First-principles data

α-BaZn2As2 in Pnma, (011) surface; r²SCAN; surface energy: 0.68 J/m²
MgFe2PdO6 in R3; r²SCAN; formation energy: -1.56 eV per atom
(NH4)2TiF6 in P-3m1; BSE on r2SCAN; linear dichroism of the N K edge: 4.39 Mb; depth of the N K edge's first peak under the conduction band by the Bethe-Salpeter equation: -0.4 eV
BiInTe in Pnma; derived from AMSET without the carriers' screening of phonons (r2SCAN's bands fitted to HSE06's, with spin-orbit coupling), and from the phonons' Boltzmann equation (r2SCAN+rVV10); peak figure of merit with electrons at 300 K for the calculated lattice: 0.163